Q: What does HSE06 give for a hafnium-for-lanthanum substitution in hexagonal lanthanum oxide (remark: this charge state isn't settled)?
A: The shortest Hf–O separation, defect charge +1 is 2.13 Å, the Hf displacement from the ideal lattice site, charge state +1 is 0.23 Å, the shortest Hf–O separation, defect charge -1 is 2.03 Å and the Hf displacement from the ideal lattice site, charge state -1 is 0.69 Å.

Q: What does one-shot HSE06 on r2SCAN+rVV10 orbitals and geometries give for a wurtzite AlN (11-20) slab model (space group P63mc, 10 cation layers, no substrate) (surface loading of 1 HCl for every 27 Å² of each face) (remark: not checked against measurements; sensitive to the arrangement of H)?
A: The ionisation energy change ΔIE from the bare film (bulk band-edge reference, two-face average) is 1.49 eV.

Q: What does PBE0-D3(BJ)/SMD//B3LYP-D4 give for the Si–C bond-breaking reaction of Si(OH)3-CH(SiH3)2 (a cluster modeling SiC or SiCO) with OH⁻ in water (3 additional explicit water molecules, 1 M etchant, associative mechanism) (remark: this method missed its lab check; the change with temperature is unreliable)?
A: The log10 of the per-bond transition state theory rate in s⁻¹ at 80 °C in 1 M etchant is 0.9.

Q: What does B2GP-PLYP-D3(BJ)//ωB97X-D3(BJ) give for gaseous GaS (name: gallium monosulfide)?
A: The adiabatic electron affinity is 2.69 eV.

Task: estimate the PBE0-D3(BJ)//ωB97X-D3(BJ) result for the gas-phase dissociative electron attachment e⁻ + 1,4-C6H4(NH2)2 → C6H7N2 (SMILES [NH]c1ccc(N)cc1) + H⁻ (parent molecule: 1,4-diaminobenzene) (remark: not checked against measurements).
Answer: minimum energy thermochemically required for the reaction at 0 K 2.94 eV

Task: estimate the DD-RSH-CAM result for Fe on Ta's site in Ta3N5 [Cmcm] (on the 4c site with 6 N neighbours at a mean 2.08 Å) (remark: a charge may not be stable; this method missed its lab check).
Answer: highest thermodynamically stable charge state 4 e

Q: What does r2SCAN give for V_N near the Al2O3/GaN(0001) interface (d = 3.5 Å from interface 2 into GaN, (000-1) N-face of GaN abutting Al2O3, NN: 4 Ga) (remark: one site in one model; one charge is only metastable; the same calculation in HSE06 missed its lab check)?
A: The defect transition level (+1/0) above EV of GaN is 2.42 eV, the defect transition level (+1/-1) above EV of GaN is 2.45 eV and the defect transition level (0/-1) above EV of GaN is 2.49 eV.

Q: What does r2SCAN-D4/SMD//B3LYP-D4 give for the aqueous cleavage of the Si-O bond of SiF2-O in the ring SiF2O(SiH2O)2 (a cluster model of strained SiO2) by HF with H3O⁺ (3 further explicit waters, etchant at 1 mol/L, its parts already together, associative path) (remark: this method missed its lab check; in ωB97M-V/SMD it lies below a neighboring minimum, so is no barrier from that side)?
A: The Gibbs free energy of the second transition state (H transfer) relative to the separated reactants at 25 °C is 33.1 kJ/mol and the G_rel of the 3rd TS (Si-O bond-breaking step, T = 25 °C, zero at isolated reactants) is 36.4 kJ/mol.

Task: estimate the r2SCAN+rVV10 result for the SiH2 adsorption complex on OH-covered amorphous HfO2, with 6.7 OH groups/nm² (coverage 0.84 per nm², reacted: SiOH3 (with OH from the surface, on O)) (remark: not checked against measurements; one small patch, and a learned potential made the glass; other products may be lower).
Answer: reactive adsorption energy relative to the gas-phase molecule (negative = exothermic) -1.08 eV

Task: estimate the RPBE//r2SCAN+rVV10 result for the reaction O-H* + Hf(NEtMe)4 → O-Hf(NEtMe)3* + HNEtMe (first ligand exchange) on hydroxylated wurtzite ZnO(0001), with 5.6 bridging OH per nm² (1.08 nm² cell) (remark: not checked against measurements; other bonds change too; the polar slab has an unscreened field).
Answer: E(separated products) − E(separated reactants) -0.75 eV, energy of reaction from isolated reactants to adsorbed products, before any product desorbs -0.20 eV and ΔE_des of the gaseous product -0.55 eV

Task: estimate the B2GP-PLYP-D3(BJ)//ωB97X-D3(BJ) result for gas-phase negative ion formation via e⁻ + GeH2Cl2 → GeHCl2⁻ + H (remark: not checked against measurements).
Answer: minimum energy thermochemically required for the reaction at 0 K 0.38 eV

Task: estimate the r2SCAN+rVV10 result for a Si dangling bond (backed by three Si) near the interface of Si2N2O on Si(001) (1.0 Å into the Si from interface 2, total charge 0, reaction: Si-H + H2O → Si-OH + H2) (remark: one path at one site in one model; the bonds that change differ from those named; not checked against measurements).
Answer: initial-state energy relative to the isolated neutral passivated site and gas-phase H2O 0.09 eV, energy of the transition state with respect to a lone neutral passivated site and a free H2O molecule 1.36 eV and product-state energy referenced to the isolated neutral passivated defect and gaseous H2O 0.15 eV

Q: What does PBEsol give for La3Pd4 [R-3] (r2SCAN structure)?
A: The ballistic conductance per unit area across the (0001) plane is 0.389 ×10¹⁵ S/m², the ballistic conductance per unit area across the (10-10) plane is 0.245 ×10¹⁵ S/m², the ballistic conductance per unit area across the (11-20) plane is 0.246 ×10¹⁵ S/m² and the ballistic conductance per unit area across the (10-11) plane is 0.365 ×10¹⁵ S/m².

Task: estimate the rev-vdW-DF2 result for the reaction Cu(iPr-amd)* → Cu* + iPr-amd* on Cu(111) (iPr-amd: N,N'-diisopropylacetamidinate) (remark: this method missed its lab check).
Answer: activation energy (Ea) relative to the adsorbed reactant state 0.39 eV and transition-state level on the energy profile, with the gas-phase reactant as zero -2.55 eV

Task: estimate the r2SCAN result for an O vacancy near where Al2O3 meets the (0001) face of 4H-SiC (depth 2.9 Å in a-Al2O3 from interface 1 with the Si face (0001) of 4H-SiC, site with 3 Al neighbours) (remark: one site in one model; includes a wider rearrangement of the stack; not converged with the cell's size; a lower structure may be missing; the same calculation in HSE06 missed its lab check).
Answer: effective U for charge state +1 -1.53 eV

Task: estimate the r2SCAN+rVV10 result for perovskite CaTiO3 with 1 Sn for Ti in 8 formula units (stress-free, space group P1) (remark: not checked against measurements).
Answer: O-projected weight of the valence band edge 0.95 and Ti contribution to the conduction band minimum 0.95

Q: What does a mean-field microkinetic model on RPBE//rev-vdW-DF2 (worse than guessing on published processes) give for the TiCl4/SiH2I2 thermal ALD process for TiSi2 on Si-terminated TiSi2(111) (C54 phase) (doses: 10 Pa for 2 s then 100 Pa for 10 s, with 5 s purges) (remark: this model missed its lab check; saturation is unsure, as dense layers rebuild the surface; no growth of TiSi2; that may be false, as this functional puts deposition too far uphill)?
A: The net areal density of Si atoms added per cycle at 100 °C is 0.00 atoms/nm², the net areal density of Ti atoms added per cycle at 100 °C is 0.00 atoms/nm², the net areal density of Si atoms added per cycle at 200 °C is 0.00 atoms/nm² and the net areal density of Ti atoms added per cycle at 200 °C is 0.00 atoms/nm².

Q: What does rev-vdW-DF2//r2SCAN+rVV10 give for MoOF4 adsorbed on amorphous MoO3 slab with a surface OH density of 4.1 per nm², modeling the native oxide on molybdenum (1.46 nm² surface unit cell) (remark: not checked against measurements; one patch of a glass that a learned potential made)?
A: The ΔE_ads for the molecularly adsorbed state (negative = stable) is -0.84 eV.

Task: estimate the B2GP-PLYP-D3(BJ)//ωB97X-D3(BJ) result for the gas-phase dissociative electron attachment e⁻ + SnCp2 → SnCp + Cp⁻ (remark: not checked against measurements).
Answer: minimum energy thermochemically required for the reaction at 0 K 1.05 eV

Task: estimate the HSE06 result for interstitial phosphorus in 3C-silicon carbide [F-43m, cubic] (remark: a lower state may be missing; a charge may not be stable; the guest may have taken a host atom's site; this method missed its lab check).
Answer: charge-state transition level (3+/2+) referenced to the VBM 1.01 eV and charge-state transition level (3+/2+) under the CBM 1.22 eV

Task: estimate the ωB97M-V//ωB97X-D3(BJ) result for the gas-phase ion-pair formation e⁻ + P(tBu) → P⁻ + tBu⁺ + e⁻ (remark: not checked against measurements).
Answer: minimum energy thermochemically required for the reaction at 0 K 8.27 eV

Task: estimate the r2SCAN+rVV10 result for the reaction BH3(g) → BH2* + H* (dissociative adsorption) at the two atoms of one dimer (bare Si and bare Si) on clean Si(001)-2×1 treated in a periodic cell of four dimers (surface cell area 1.18 nm²).
Answer: d(B–Si) at the TS (bond formed) 1.97 Å, d(H–Si) at the TS (bond formed) 1.52 Å, transition-state interatomic distance of the B–H bond broken in the reaction 1.93 Å and lower limit of the transition-state imaginary frequency 282 1/cm

Task: estimate the HSE06 result for the magnesium–nitrogen complex (Mg_Si–N_O) in alpha-quartz silica [P3_221, trigonal] (charge +2, spin 1/2, about C1 symmetry, nucleus: O with 1 N at 1.31 Å and 1 Si at 1.69 Å, 1.31 Å from the atom with the most spin).
Answer: ¹⁷O A-tensor eigenvalue of smallest magnitude -23.8 MHz, principal component of A(¹⁷O) with the second-largest magnitude -26.4 MHz, ¹⁷O HFC principal value Aii (greatest in magnitude) -96.9 MHz and core correction A1c to the ¹⁷O Fermi-contact hyperfine coupling 16.2 MHz

Task: estimate the HSE06 on r2SCAN geometries result for an O atom (bonded to 1 In, 1 Ga and 2 Zn; 3.92 Å from the defect) at interstitial H (charge +1; as a hydroxyl; nearest metals Ga at 2.3 Å, Zn at 2.6 Å, Ga at 2.9 Å, In at 3.1 Å and Ga at 3.2 Å) in amorphous InGaZnO_x (In/Ga/Zn molar ratio 2/2/1) (remark: such values missed their lab check; a learned potential made the glass; includes a lasting rearrangement of the glass).
Answer: ¹⁷O quadrupolar coupling constant C_Q 2.08 MHz

Q: What does PBE0-D3(BJ)//ωB97X-D3(BJ) give for the gas-phase dissociative ionization e⁻ + Zn(OtBu) → Zn + OtBu⁺ (rearranged) + 2 e⁻ (remark: not checked against measurements)?
A: The minimum energy thermochemically required for the reaction at 0 K is 7.13 eV.

Task: estimate the RPBE result for the exchange of a host Zr atom with a neighboring Zr vacancy in tetragonal zirconium trialuminide [I4/mmm, tetragonal] (D0_23 structure, jump vector (0, -1, 0) in fractional coordinates, jump length 4 Å) (remark: not checked against measurements; may depend on the cell's size; the crystal distorts easily, so it may depend on the cell; another atom leaves its site on the way; the jump passes through an intermediate minimum).
Answer: activation barrier for the jump 4.99 eV

Q: What does r2SCAN with semicore states give for an O atom (bonded to 1 In, 1 Ga and 1 Zn at 1.86 to 2.17 Å) in amorphous InGaZnO_x (In/Ga/Zn molar ratio 3/1/2) (non-defective cell, melt-quench realization 1) (remark: such values missed their lab check; a learned potential made the glass)?
A: The ¹⁷O quadrupolar coupling constant C_Q is 2.79 MHz.

Task: estimate the rev-vdW-DF2 result for the reaction Al(acac)(CH3)2* → Al(CH3)2* + acac* on Rh(111) (acac: acetylacetonate) (remark: this method missed its lab check).
Answer: transition-state level on the energy profile, with the gas-phase reactant as zero -1.09 eV

Q: What does r2SCAN+rVV10 give for the reaction O-H* + SiMe3(NMe2) → O-SiMe3* + HNMe2 (SiMe3(NMe2) = (dimethylamino)trimethylsilane) on a-Al2O3 with an OH site density of 7.2 sites/nm² (1.11 nm² surface unit cell) (remark: not checked against measurements; one patch of a glass that a learned potential made; the gaseous product is hardly bound there; the slab has a lower form)?
A: The energy change of reaction from isolated reactants to adsorbed products is -0.45 eV.

Task: estimate the transition-state theory on ωB97M-V//r2SCAN+rVV10 result for MoO2Cl2 adsorbed on a full inhibitor layer of benzenethiol (bound by PhSH + NH2* → C6H5S* + NH3; 3.4 per nm²) on amorphous Si3N4 with 4.3×10¹⁴ cm⁻² NH2 and 4.3×10¹⁴ cm⁻² NH (1.16 nm² surface unit cell) (remark: not checked against measurements; one patch of a glass that a learned potential made; the slab has a lower form; with estimated vibrations).
Answer: activation energy for molecular desorption from the Arrhenius equation at 400 °C 0.66 eV, log10 k_des (k_des in s⁻¹) for desorption of the intact molecule at 250 °C 11.2 and log10 k_des (k_des in s⁻¹) for desorption of the intact molecule at 400 °C 12.6

Task: estimate the PBEsol result for cation-codoped polar orthorhombic ZrO2 containing In (12.5% of cation sites) and Ta (12.5% of cation sites) (zero stress, one Zr24In4Ta4O64 SQS supercell, best unconstrained minimum-energy path found for switching 32 f.u.) (remark: not checked against measurements).
Answer: ferroelectric switching energy barrier 36.2 meV per formula unit

Q: What does PBEsol give for the tetragonal polymorph of ZrO2 (P42/nmc) with 12.5% of its cation sites taken by Y and 6.25% by Mo (zero stress, one Zr26Y4Mo2O64 special quasirandom structure (SQS)) (remark: not checked against measurements)?
A: The min(apc, bpc, cpc) is 5.100 Å, the intermediate axis length of the pseudocubic unit cell is 5.120 Å and the maximum pseudocubic lattice parameter is 5.191 Å.